DFT results

We ran r2SCAN meta-GGA on interstitial B in Al7C3N3 in P63mc and found that its single-atom boron binding energy in the host is -0.51 eV, its relaxation volume of one B interstitial is -4.3 Å3 and its change in total magnetization of the cell upon insertion of one B atom is 1.01 μ_B.
We ran r2SCAN meta-GGA on Ba₂CuWO₆(112) in I4/mmm and found that its surface energy σ is 0.84 J m⁻².
When Dy₂Mo₃O₁₂(201) in P4̄2₁m is calculated with the study of adsorption in HSE06+D4 (starting from r2SCAN's structures), the ΔE_ads(OH) at the HSE06-D4 level is 1.79 eV.
When the (111) surface of Sr3GeO5 in I4cm is calculated with r2SCAN meta-GGA, the surface energy σ is 1.05 J m⁻².
We ran r2SCAN meta-GGA on CaSc₁₇B₃₆ in R3̄m and found that its incompressibility is 192 GPa.
When Ag₂HgSnSe₃S in Cm is calculated with r2SCAN+rVV10, the incompressibility is 41 GPa.
When Co₄RuAl(112̄) in C2/m is calculated with RPBE, the O adsorption energy (RPBE) is -0.243 eV.
When IrAl₃₁Sb₈As₂₄ in R3m is calculated with r2SCAN+rVV10, the volumetric mass density is 4.08 g cm⁻³, the decomposition energy ΔEd (compound minus competing phases) is 91 meV per atom and the cohesive energy is 3.87 eV per atom.
When Tl2Ti4O9 in C2/m is calculated with r2SCAN meta-GGA, the ΔHf is -2.83 eV per atom.
When ZnBeTe₂ in P4̄m2 is calculated with the study of doping limits (r2SCAN, against HSE06's band edges), the n-type doping limit below the CBM is 0.81 eV, the p-type pinning energy relative to the VBM is -0.75 eV and the lesser of the p-type doping limit above EV and the n-type doping limit below EC is -0.75 eV.
We ran r2SCAN meta-GGA on Ti2Ge3 in Cmce and found that its V/N is 16.8 A^3/atom.
When cubic perovskite SrNbO₃(211) in Pm3̄m is calculated with r2SCAN+rVV10, the surface energy σ is 1.68 J m⁻².